We ran rev-vdW-DF2 on cubic IrSr2(110) [Fm-3m] (12.6 Å thick film) (remark: doubtful: it includes the strain energy of another functional's geometry) and found that its surface energy is 0.76 J/m². When orthorhombic CuMgCa(100) [Pbcm] (5.7 Å thick film) is calculated with DFT (r2SCAN), the surface energy is 0.69 J/m². When B19 PtV(001) (9.5 Å thick film) is calculated with DFT (r2SCAN), the surface energy is 2.17 J/m². We ran hybrid DFT (HSE06) on monoclinic Al2In3P4As(100) [C2] (18.2 Å thick film) (remark: doubtful: it includes the strain energy of another functional's geometry) and found that its surface energy is 1.49 J/m². When the (11-20) surface of TlCdInBr6 [P312] (3.5 Å film) is calculated with hybrid DFT (HSE06), the surface energy is 0.06 J/m². When rhombohedral PtIr3(11-20) [R-3m] (4.1 Å thick film) is calculated with DFT-PBEsol, the surface energy is 3.08 J/m². When tetragonal SnSrRb2Te4(001) [I-42m] (19.9 Å thick film) is calculated with r2SCAN+SOC (remark: doubtful: it includes the strain energy of another functional's geometry), the surface energy is 0.47 J/m². We ran WC on triclinic NaIBr3(001) [P-1] (16.1 Å thick film) (remark: doubtful: it includes the strain energy of another functional's geometry) and found that its surface energy is 0.04 J/m². When cubic AgCo4Se8(001) [F-43m] (14.9 Å thick film) is calculated with PET-OMat-S (machine-learned potential), the surface energy is 0.29 J/m². We ran MACE-MPA-0 (machine-learned potential) on the (110) surface of MnPd4Cu4 [I4/mmm] (11.1 Å film) and found that its surface energy is 1.38 J/m². When rhombohedral Tl2YNaCl6(11-20) [R-3] (3.8 Å thick film) is calculated with r2SCAN+SOC (remark: doubtful: it includes the strain energy of another functional's geometry), the surface energy is 0.33 J/m². When tetragonal FeHfGe(001) [P4/nmm] (12.4 Å thick film) is calculated with MACE-MPA-0 (machine-learned potential), the surface energy is 1.17 J/m².